anatase (TiO2), vacancy on the Ti sublattice, total magnetization (μB): 1 for q = -1, 0 for q = -2, metastable minimum for q = -1; r2SCAN (remark: one charge is never the lowest (negative U); from an extrapolated curve; such barriers missed their lab check, and real ones can be far lower); Marcus electron-capture barrier, q = -1 0.00 eV